Computed values

DFT (PBEsol) run on akimotoite (MgSiO3), Ru replacing Si (Ru_Si), 1 in every 14 substituted finished: substitutional energy = 6.6 eV
DFT (PBEsol) run on zinc blende CdSe in F-43m, Bi replacing Cd (Bi_Cd), 1 in every 16 substituted finished: substitutional energy = 2.0 eV
PET-OMat-S (machine-learned potential) run on Pt3Ti4ZrSi8 in Pm, Pd replacing Pt (Pd_Pt) (site 2 of 3), 1 in every 6 substituted finished: substitutional energy = 0.2 eV
DFT (PBEsol) run on ordered Sc0.25In0.25Ga0.5N in C2/m, Si replacing Ga (Si_Ga), 1 in every 8 substituted finished: substitutional energy = 0.1 eV
DFT (r2SCAN) run on AgAu4 in C2/m, Cd replacing Au (Cd_Au), 1 in every 24 substituted finished: substitutional energy = -0.5 eV
DFT (PBEsol) run on Ba2Bi2O7 in Imma, Rb substituting for Ba (site 2 of 2), 1 in 8 finished: substitutional energy = 4.6 eV
PET-OMat-S (machine-learned potential) run on HfGe3O8 in C2/m, Si replacing Ge (Si_Ge) (site 2 of 2), 1 in every 9 substituted finished: substitutional energy = -2.7 eV
SOGGA run on IrTi3O in I4/mcm, Sb replacing Ir (Sb_Ir), 1 in every 8 substituted (remark: doubtful: it includes the strain energy of another functional's geometry) finished: substitutional energy = 0.8 eV
DFT (LDA) run on SnZn2Se4 in I-42m, Ti replacing Sn (Ti_Sn), 1 in every 5 substituted (remark: doubtful: it includes the strain energy of another functional's geometry) finished: substitutional energy = -1.5 eV
hybrid DFT (HSE06) run on β-CuCNS in P6_3mc, Fe replacing Cu (Fe_Cu), 1 in every 8 substituted (remark: doubtful: it includes the strain energy of another functional's geometry) finished: substitutional energy = 0.4 eV
PET-OMAD-S (machine-learned potential) run on Al2GaSb3 in P2, Zn replacing Ga (Zn_Ga), 1 in every 4 substituted finished: substitutional energy = 0.5 eV
hybrid DFT (HSE06) run on BiAgFr2I6 in Fm-3m, Sn replacing Bi (Sn_Bi), 1 in every 4 substituted (remark: doubtful) finished: substitutional energy = 0.4 eV